DFT results

reaction Sc(SH)(g) + e⁻ → Sc⁺(g) + SH⁻(g) + e⁻ by ωB97M-V//ωB97X-D3(BJ) (remark: not checked against measurements; a ground state's spin is unsure; spin-contaminated) -> thermodynamic threshold energy at 0 K 7.41 eV
gas-phase EI fragmentation TiI4 + e⁻ → [TiI3]⁺ + I + 2e⁻ by CCSD(T)//ωB97X-D3(BJ) (remark: not checked against measurements; some of this molecule's thresholds have a large triples correction; includes a large, rough spin-orbit shift) -> thermodynamic threshold energy at 0 K 10.61 eV